Simulation summary

Neutral antisite Co on the Rh sublattice (next to 2 Co and 10 Rh) in Rh7Co (space group Fm-3m, No. 225) (32-atom cell, Rh-rich) was studied in HSE (remark: not the ground state; doubtful: it includes the strain energy of another functional's geometry), where its formation energy E_f equals 0.7 eV.

A neutral missing Te atom (site 3 of 3) in Ba2AlTe4 (space group P21/m, No. 11) (28-atom cell) was studied in HSE (remark: doubtful: the cells may differ in a second way, such as a distortion that only some of them made, so their differences needn't come from the stated change), where its density of states N(E) averaged over approximately EF ± 0.4 eV equals 0.002 states/eV per atom.

Within r²SCAN, the (1 0 0) facet of Ti6Ni2N (space group C2/m, No. 12) (5.0 Å film) is found to have a work function Φ of 4.5 eV.

Within SevenNet-l3i5 (machine-learned potential), YWN3 (space group C2/c, No. 15) is found to have a cell volume per atom of 16 Å3/atom.

A (0001) surface slab of Ge3N4 (about 8 Å thick, with P for the outermost N) was studied in GGA-PBEsol, where its EA equals 4.8 eV.

HfFeNi4 (space group R3m, No. 160) was studied in GGA-PBEsol, where its density of states N(E) averaged over approximately EF ± 0.4 eV equals 0.966 states/eV per atom, its spin polarization ratio near the Fermi energy equals -49.20 %, its arithmetic mean of the Voigt and Reuss shear moduli equals 90.38 GPa, its Hill-averaged Young's modulus equals 236.2 GPa, its max. Γ phonon freq. (computed cell) equals 408.4 1/cm and its largest local spin magnetic moment μ_spin equals 2.399 μ_B.

The (1 1 0) facet of PbClBr (space group Pnma, No. 62) (7.8 Å film) was studied in GGA-PBEsol, where its calculated band gap Eg equals 3.2 eV.

Within PBEsol+SOC, Sr2CaRuO6 (space group Fm-3m) (remark: not the ground state) is found to have a density of states N(E) averaged over approximately EF ± 0.4 eV of 0.390 states/eV per atom, a largest local spin magnetic moment μ_spin of 1.165 μ_B and a maximum on-site orbital magnetic moment (absolute value) of 0.064 μ_B.

Within r²SCAN+D3(BJ), Y2In2SeS5 (space group Cm, No. 8) is found to have a heat of formation of -1.6 eV per atom.

ordered Si0.5Ge0.5 (space group P-6m2, No. 187) was studied in GGA-PBEsol, where its calculated smallest valence-to-conduction band gap at the same k-point equals 0.440 eV.

Within HSE, V2WSi2 (space group P4/mbm, No. 127) is found to have a density of states N(E) averaged over approximately EF ± 0.2 eV of 0.492 states/eV per atom.

S substituting for O in MgSeO4 (space group I-4) (1 in 16) was studied in TPSS, where its calculated largest Eg near the Fermi energy equals 3.587 eV and its calculated highest occupied to lowest unoccupied eigenvalue gap equals 3.587 eV.